We ran r2SCAN on tetragonal Li2RbKS2 in P4mm, #99 and found that its mean atomic volume is 22.6 Å^3/atom.
We ran r2SCAN+rVV10 on orthorhombic AgNiY in Cmcm, #63 and found that its formation energy is -0.28 eV per atom.